Computed values

- amorphous InGaZnO4, O atom (neighbours Ga at 1.86 Å (which has 4 O), Zn at 1.99 Å (4 O), In at 2.14 Å (6 O); 2.71 Å from the defect) at an O vacancy (charge 0; the missing O was bonded to 3 In and 1 Zn; nearest metals In at 1.5 Å, In at 2.0 Å, In at 2.4 Å, Zn at 2.5 Å and Zn at 3.1 Å): LAK with a full core hole on r2SCAN geometries (remark: such values missed their lab check; a learned potential made the glass) oxygen K-edge absorption threshold shift ΔE relative to the same atom in the absence of the defect -0.08 eV, O K-edge NEXAFS centroid shift referenced to the same atom without the defect -0.15 eV